Computed values

the reaction HBr* + O* -> OH* + Br* on molybdenum/silicon-terminated tetragonal MoSi2(110) was studied in rev-vdW-DF2 (remark: this method missed its lab check), where its Ea relative to separately adsorbed reactants equals 0.22 eV.

the reaction NH3* + F* → NH2* + HF* on the Rh(100) surface was studied in r2SCAN+rVV10//rev-vdW-DF2 (remark: the same calculation in rev-vdW-DF2 missed its lab check; a lower minimum lies just before the saddle), where its Ea relative to separately adsorbed reactants equals 0.69 eV.

the step Ir(CH2CHCH2)(CO)3* + O* → Ir(CH2CHCH)(CO)3* + OH* on Ir(211) with a preadsorbed O coverage of 7.7 nm⁻² (lateral cell area: 1.82 nm²) was studied in rev-vdW-DF2 (remark: this method missed its lab check on clean surfaces' barriers; an adsorbed state may be short-lived; it may split as it lands; only an estimate, as no saddle converged), where its Ea relative to separately adsorbed reactants equals 1.06 eV.

the reaction Ru(CH2CHCH2)2(cod)* + O* → Ru(CH2CHCH2)(cod)* + CH2CHCH2O* on Ru(0001) precovered with 7.5 O per nm² (1.59 nm² cell, cod: 1,5-cyclooctadiene) was studied in optB88-vdW//rev-vdW-DF2 (remark: the same calculation in rev-vdW-DF2 missed its lab check on clean surfaces' barriers; the barrier may be too high, as the path starts above the reactants' lowest state; only an estimate, as no saddle converged), where its Ea relative to separately adsorbed reactants equals 1.48 eV.